Computed values

zirconium tungsten titanium carbide (Zr2WTi2C5) (R-3m), at 12 GPa by HSE12s => DOS within ~0.4 eV of E_F 0.165 states/eV per atom
SrCo2Mn2O8 (R-3) by PBE+U => cell parameter a 5.035 Å, length of lattice vector c 21.70 Å
pseudobrookite-type magnesium dititanate, +1.6% biaxial strain in the (010) plane, other dimensions held by PBEsol (remark: doubtful) => harmonic mean of the directional hole effective masses 1.096 m₀
Ag3Cd2AsO6 (C2/m) by PBEsol => formation energy per atom -0.81 eV/atom
cesium barium cadmium sulfide (Cs2BaCd2S4) (C2/m) by PBEsol => conduction-band effective mass 0.28 m₀
Ba2SiSe2S2 (P21/m) by PBEsol (remark: doubtful) => harmonic mean of the directional hole effective masses 0.440 m₀
Ga6AlBN4As4 (P1), +3% biaxial strain in the (001) plane, other dimensions held by r2SCAN => calculated band gap E_g 0.00 eV
InNi4 intermetallic (Immm), on the lattice of PtNi4 by r2SCAN => net magnetization 0.36 Bohr magnetons per atom
indium niobium oxide (In3NbO7) (C2221) by PBEsol => formation energy per atom -1.94 eV/atom
Fe4CoNi3 (P4mm), +2% biaxial strain in the (100) plane by LAK => DOS within ~0.2 eV of E_F 0.681 states/eV per atom, spin polarization around the Fermi energy -65.72 %, highest spin moment of any atom 2.921 Bohr magnetons
SnGe4C (Cm), -1.5% uniaxial strain along [001] by r2SCAN => V/N 20.2 Å³/atom
Sc6Zr3SO2 (C2/m), +6.75% shear strain between [001] and [010] by PBEsol => DOS within ~0.4 eV of E_F 0.949 states/eV per atom, energy relative to the unstrained structure 9.988 meV/atom, τ 2.580 GPa